Calculated properties

With r2SCAN, we obtain for La5Ge3P (P6_3/mcm) a formation energy of -1.07 eV per atom.
Calculations on Na3CrF6 (R-3) with r2SCAN+U yield a largest atomic moment of 2.41 μB, a magnetisation of 0.28 T and a lead of parallel spins over the best other order of 0.0 meV per magnetic atom.
Calculations on Hf3Ni3Sb4 (I-43d) with r2SCAN yield a formation energy of -0.60 eV per atom.
With r2SCAN, we obtain for elpasolite Cs2NaYF6 (Fm-3m) a bulk modulus of 38 GPa.
With HSE06, we obtain for K3SbS4 (I-43m) a calculated least direct gap of 3.44 eV.
Calculations on V2(PO4)F (I41/amd) with a test of r2SCAN's magnetic order (no splitting calculated) yield a mean altermagnetic splitting in HSE06 of 0.000 eV.
With r2SCAN, we obtain for KNi4Be2As2 (I4/mmm) a bulk modulus of 68 GPa.
Calculations on LiSc2SbO6 (P-1) with a learned potential, which relaxed it where DFT didn't yield a volume, as a learned potential alone relaxes it of 11.04 Å³ per atom, a formation energy, as a learned potential alone relaxes it of -2.908 eV per atom and an energy above rivals, as a learned potential alone relaxes it of 59 meV per atom.
Calculations on P2O2ClF3 (P2_1) with r2SCAN+rVV10 yield a formation energy of -2.14 eV per atom.
Calculations on LaBi2O4Br (P4/mmm) with r2SCAN+rVV10 yield a formation energy of -2.18 eV per atom.
Calculations on Er7Au2 (C2/c) with r2SCAN yield a density of 10.34 g/cm³ and a states at Fermi level of 0.64 per eV per atom.
Calculations on SnMo3S3 (P6_3/m) with r2SCAN+rVV10 yield a density of 6.46 g/cm³, an energy above competing phases of 170 meV/atom, a cohesive energy of 4.85 eV/atom and a states at Fermi level of 0.51 per eV per atom.